First-principles data

formula, space group, case, theory, result
Zn₃GaAlSe₆, "R3, #146", Ni atom occupying a Zn lattice site (Ni_{Zn}), r²SCAN with HSE06 band edges, emission width at 300 K (hole capture at charge -1) 0.26 eV
Mg₃SeS₂, "Immm, #71", "vanadium atom occupying a Mg lattice site, site 4i at 0 0 0.33", r²SCAN with HSE06 band edges, emission width at 300 K (electron capture at charge +1) 0.40 eV